With DFT-r2SCAN, we obtain for the neutral K vacancy (VK) in triclinic CuK₆O₈Si₂ in P1̄ (2i site at (0.35, 0.67, 0.33), K-rich conditions) an energy of formation with atoms fixed at their unrelaxed positions of 3.62 eV and a Δμ_tot of 1 μB.
Calculations on interstitial H complexed with C incorporated on the B sublattice (Hᵢ–C_B) in c-BN with DFT-HSE06 yield a (1+/2+) level relative to the valence band maximum of 1.53 eV, a (1+/2+) level's depth below the conduction band minimum of 4.27 eV, a (0/1+) level relative to the valence band maximum of 2.60 eV, a (0/1+) level's depth below the conduction band minimum of 3.20 eV, a (2-/0) level relative to the valence band maximum of 5.61 eV and a (2-/0) level's depth below the conduction band minimum of 0.18 eV.
Calculations on Mg on Al's site next to a vacancy of Al in α-Al2O3 in R-3c with PBE0 (remark: Mg_Al–v_Al(-4) may not be converged; Mg_Al–v_Al can rearrange into a lower defect; v_Al can rearrange into a lower defect) yield a binding energy of the complex for (Mg_Al-V_Al)′′′′ formed from Mg_Al′ + V_Al′′′ (positive = bound) of -1.12 eV.
Calculations on interstitial Mg in 2H-WSe2 in P63/mmc with r2SCAN+rVV10 with HSE06 band edges (remark: further charges may be stable) yield a (1+/2+) level relative to the valence band maximum of 1.19 eV and a (1+/2+) level's depth below the conduction band minimum of 0.31 eV.